First-principles data

## gold aluminum sulfide AuAlS2 (R-3m)
r2SCAN results
DOS effective mass of electrons m_de: 0.78 m_0
lightest principal electron mass: 0.28 m_0
heaviest principal electron mass: 0.46 m_0
vertical energy gap from the conduction band edge to the next band up: 2.19 eV
m*_DOS,h: 2.72 m_0
minimum eigenvalue of the hole effective-mass tensor: 0.65 m_0

## sodium manganese arsenide NaMnAs (P4/nmm)
r2SCAN+rVV10 results
DOS effective mass of electrons m_de: 2.70 m_0
lightest principal electron mass: 1.28 m_0
heaviest principal electron mass: 1.60 m_0
vertical energy gap from the conduction band edge to the next band up: 0.00 eV
m*_DOS,h: 2.52 m_0
minimum eigenvalue of the hole effective-mass tensor: 0.45 m_0

## platinum iodide PtI2 (Pnnm)
r2SCAN+D4 results
DOS effective mass of electrons m_de: 5.59 m_0
smallest vertical gap to the next band up among states near the conduction band edge: 0.00 eV
lightest principal electron mass: 0.39 m_0
heaviest principal electron mass: 4.91 m_0
vertical energy gap from the conduction band edge to the next band up: 0.08 eV
m*_DOS,h: 3.29 m_0

## NbOI2 (C2)
r2SCAN results
DOS effective mass of electrons m_de: 2.23 m_0
lightest principal electron mass: 0.38 m_0
heaviest principal electron mass: 10.39 m_0
vertical energy gap from the conduction band edge to the next band up: 0.54 eV
m*_DOS,h: 4.90 m_0
minimum eigenvalue of the hole effective-mass tensor: 1.15 m_0

## KSbS2 (C2/c)
r2SCAN results
DOS effective mass of electrons m_de: 1.455 m_0
lightest principal electron mass: 0.447 m_0
heaviest principal electron mass: 4.108 m_0
vertical energy gap from the conduction band edge to the next band up: 0.12 eV
m*_DOS,h: 1.12 m_0
minimum eigenvalue of the hole effective-mass tensor: 0.807 m_0

## lithium strontium arsenide LiSrAs (Pnma)
r2SCAN+rVV10 results
DOS effective mass of electrons m_de: 0.65 m_0
lightest principal electron mass: 0.23 m_0
heaviest principal electron mass: 1.31 m_0
vertical energy gap from the conduction band edge to the next band up: 0.47 eV
m*_DOS,h: 0.55 m_0
minimum eigenvalue of the hole effective-mass tensor: 0.27 m_0

## rhenium aluminum silicide ReAlSi (P4/nmm)
r2SCAN+rVV10 results
DOS effective mass of electrons m_de: 1.58 m_0
lightest principal electron mass: 0.32 m_0
heaviest principal electron mass: 0.76 m_0
vertical energy gap from the conduction band edge to the next band up: 1.89 eV
m*_DOS,h: 0.96 m_0
minimum eigenvalue of the hole effective-mass tensor: 0.25 m_0

## AsTeI (P3m1)
r2SCAN results
DOS effective mass of electrons m_de: 1.59 m_0
lightest principal electron mass: 0.47 m_0
heaviest principal electron mass: 0.72 m_0
vertical energy gap from the conduction band edge to the next band up: 0.32 eV
m*_DOS,h: 2.76 m_0
minimum eigenvalue of the hole effective-mass tensor: 0.48 m_0

## vacancy-ordered layered perovskite Cs3Bi2Br9
r2SCAN+rVV10 results
DOS effective mass of electrons m_de: 0.43 m_0
lightest principal electron mass: 0.34 m_0
heaviest principal electron mass: 0.73 m_0
vertical energy gap from the conduction band edge to the next band up: 0.79 eV
m*_DOS,h: 3.30 m_0
minimum eigenvalue of the hole effective-mass tensor: 0.64 m_0

## CdCN2 (R-3m)
r2SCAN results
DOS effective mass of electrons m_de: 0.697 m_0
lightest principal electron mass: 0.67 m_0
heaviest principal electron mass: 0.757 m_0
min[E_CB2(k) − E_CB1(k)] for k near the CBM: 4.06 eV
m*_DOS,h: 5.067 m_0
minimum eigenvalue of the hole effective-mass tensor: 0.541 m_0

## sodium vanadium selenide Na3VSe4 (I-43m)
r2SCAN results
DOS effective mass of electrons m_de: 1.704 m_0
lightest principal electron mass: 1.09 m_0
heaviest principal electron mass: 1.09 m_0
vertical energy gap from the conduction band edge to the next band up: 0.00 eV
m*_DOS,h: 1.643 m_0
minimum eigenvalue of the hole effective-mass tensor: 0.747 m_0

## AuCrSeS (R3m)
r2SCAN+rVV10 results
DOS effective mass of electrons m_de: 2.09 m_0
lightest principal electron mass: 0.53 m_0
heaviest principal electron mass: 0.72 m_0
vertical energy gap from the conduction band edge to the next band up: 0.82 eV
m*_DOS,h: 0.91 m_0
minimum eigenvalue of the hole effective-mass tensor: 0.50 m_0